When CaAu2Ge2 (I4/mmm) (compare: mixture) is calculated with LDA against the same mixture, the LDA decomposition energy (compound minus competing-phase mixture) is 6 meV per atom.
When rhombohedral La2Os2I (R-3m) is calculated with r²SCAN+rVV10, the net magnetization is 0.00 μB per atom.
When RbBrCl4 (C2/m) is calculated with DFT-HSE06, the calculated minimum direct energy gap is 3.61 eV.
When tetragonal Pd4Be3 (P4/mmm) is calculated with DFT-r2SCAN, the V/N is 12.1 A^3/atom.
We ran PBEsol, from the optical spectrum on cubic PdTe (Fm-3m) (wavelength: 633, thickness: 10) and found that its intraband plasma energy ħω_p is 8.65 eV.
When orthorhombic Na2PdSb2 (Cmcm) is calculated with r²SCAN+rVV10, the formation energy is -0.45 eV/atom.
We ran PBEsol, Reuss's bound at 300 K on tetragonal LaTc2P2 (I4/mmm) and found that its bulk modulus in the Reuss approximation at room temperature calculated with the PBEsol functional is 109 GPa.
We ran DFT-HSE06 on PbO (Fm-3m) and found that its net magnetization is 0.00 μB per atom.